According to SevenNet-0 (machine-learned potential), AlTaSe₂S₂ in P1̄ (remark: doubtful: it includes the strain energy of another functional's geometry) has an energy of mixing from AlTaS4 and AlTaSe4 in the P2/m structure of 5.984 meV/atom.